When monoclinic CuHgO₆Se₂ in P2₁/c, monoclinic is calculated with r2SCAN+rVV10 (remark: in its own antiferromagnetic order), the net magnetization is 0.00 Bohr magnetons per atom. We ran rVV10 on cubic gallium mononitride and found that its calculated electronic band gap is 1.34 eV. In the lab, GaN (F-43m) shows a band gap of 3.27 eV (zinc-blende, approximate value). We ran PBE0 on ottemannite ditin trisulfide and found that its calculated direct band gap is 2.38 eV. When KI in Fm-3m is calculated with GGA-PBEsol, the unit-cell edge length a is 7.007 Å. Experiment gives KI (Fm-3m) a = 7.049 Å (rock-salt).